DFT results

| Crystal | Space group | Functional | Enthalpy of formation [eV atom⁻¹] |
|---|---|---|---|
| VSn2PtS7Te | Cm | SevenNet-0 (machine-learned potential) | -0.45 |